First-principles data

We ran PET-OMAD-S (machine-learned potential) on the (001) surface of PtPdTe4 (space group P21/c) (9.9 Å film) and found that its surface formation energy is 0.33 J m-2.
We ran PBEsol on a (111) film of La3Mg (about 9 Å thick, with Ti for the outermost La) and found that its work function is 3.42 eV.
We ran optB86b-vdW on B substituting for C in Ge7C (space group P-3m1) (16.7% B) and found that its density of states within about 0.4 eV of the Fermi energy is 0.117 states/eV per atom.
We ran PBEsol on ordered Si$_{0.5}$Ge$_{0.5}$ (space group P3m1) and found that its unit cell dimension a is 3.909 Å and its unit-cell parameter c is 25.66 Å.